First-principles data

With PBEsol+DMFT, we obtain for the (110) facet of tetragonal Fe2MnNi2Pd [P4/mmm, tetragonal] (3.7 Å film) a largest lasting magnetic moment of any d shell in the paramagnetic regime of 3.970 μB and a largest instantaneous d-electron local moment of 4.046 μB.
Calculations on trigonal Ba3Fe2O9Ru [P-3m1, trigonal] with PBEsol+DMFT yield a largest lasting magnetic moment of any d shell in the paramagnetic regime of 4.022 μB and a largest instantaneous d-electron local moment of 4.154 μB.
With PBEsol+DMFT, we obtain for the (001) surface of FeTeO3F [P21/c] (18.5 Å film) (remark: not the ground state) a largest lasting magnetic moment of any d shell in the paramagnetic regime of 4.746 μB and a largest instantaneous d-electron local moment of 4.769 μB.
Calculations on a neutral Sr interstitial in Sr4RuGaO8 [Cmmm] (28-atom cell) with PBEsol+DMFT (remark: not the ground state) yield a largest lasting magnetic moment of any d shell in the paramagnetic regime of 1.697 μB and a largest instantaneous d-electron local moment of 2.048 μB.
With PBEsol+DMFT, we obtain for molybdenum substituting for zinc in kesterite Cu2GeS4Zn (1 in 4) a largest lasting magnetic moment of any d shell in the paramagnetic regime of 0.130 μB and a largest instantaneous d-electron local moment of 1.503 μB.
Calculations on bismuth substituting for platinum in half-Heusler GePtTi (12.5% Bi) with PBEsol+DMFT yield a largest lasting magnetic moment of any d shell in the paramagnetic regime of 0.322 μB and a largest instantaneous d-electron local moment of 1.594 μB.
Calculations on a neutral missing aluminum atom (next to 10 Al and 2 Mn) in hexagonal Al5Mn [P-62m, hexagonal] (36-atom cell) with PBEsol+DMFT yield a largest lasting magnetic moment of any d shell in the paramagnetic regime of 1.261 μB and a largest instantaneous d-electron local moment of 2.328 μB.
With PBEsol+DMFT, we obtain for monoclinic NiO5Se2 [C2/c, monoclinic] a largest lasting magnetic moment of any d shell in the paramagnetic regime of 1.878 μB and a largest instantaneous d-electron local moment of 1.913 μB.
Calculations on cubic FeMn7 [Fm-3m, cubic] with PBEsol+DMFT yield a largest lasting magnetic moment of any d shell in the paramagnetic regime of 0.586 μB and a largest instantaneous d-electron local moment of 2.103 μB.
With PBEsol+DMFT, we obtain for phosphorus substituting for oxygen in η-Cu2OTi4 (1 in 4) a largest lasting magnetic moment of any d shell in the paramagnetic regime of 0.448 μB and a largest instantaneous d-electron local moment of 1.693 μB.
With PBEsol+DMFT, we obtain for a neutral missing aluminum atom (8-fold site) in orthorhombic Al3CaFe2 [Cmcm, orthorhombic] (24-atom cell) a largest lasting magnetic moment of any d shell in the paramagnetic regime of 1.377 μB and a largest instantaneous d-electron local moment of 2.078 μB.
Calculations on zirconium substituting for yttrium in hexagonal Fe3RuY2 [P63/mmc, hexagonal] (1 in 12) with PBEsol+DMFT yield a largest lasting magnetic moment of any d shell in the paramagnetic regime of 1.300 μB and a largest instantaneous d-electron local moment of 2.164 μB.
With PBEsol+DMFT, we obtain for tetragonal Ba2NbO12Pb2Ta3 [I4mm, tetragonal] a largest lasting magnetic moment of any d shell in the paramagnetic regime of 0.618 μB, a largest instantaneous d-electron local moment of 1.669 μB and a mass enhancement m*/m of 1.281.
With PBEsol+DMFT, we obtain for the (001) surface of Mg4VO5 [I4/m] (4.2 Å film) (remark: not the ground state) a largest lasting magnetic moment of any d shell in the paramagnetic regime of 2.940 μB and a largest instantaneous d-electron local moment of 3.002 μB.
Calculations on gallium substituting for tin (site 4 of 6) in trigonal Au2NiPd6Sn6 [P3m1, trigonal] (1 in 18) with PBEsol+DMFT yield a largest lasting magnetic moment of any d shell in the paramagnetic regime of 0.110 μB and a largest instantaneous d-electron local moment of 0.987 μB.
Calculations on the (100) facet of tetragonal CoCuPt2 [I4/mmm, tetragonal] (5.7 Å film) with PBEsol+DMFT yield a largest lasting magnetic moment of any d shell in the paramagnetic regime of 1.899 μB and a largest instantaneous d-electron local moment of 2.021 μB.